DFT results

HfTi2S3 (P-62c, #190); PBEsol; density of states within about 0.4 eV of the Fermi energy: 0.257 states/eV per atom; Hill shear modulus: 105.6 GPa; polycrystalline Young's modulus (Hill): 258.8 GPa; largest normal-mode wavenumber at the simulation cell's Brillouin-zone center: 390.2 cm⁻¹; energy of mixing ΔE_mix (reference states: TiS and HfS, both in space group P-6m2): 18.38 meV atom⁻¹; isotropic Poisson ratio (VRH): 0.226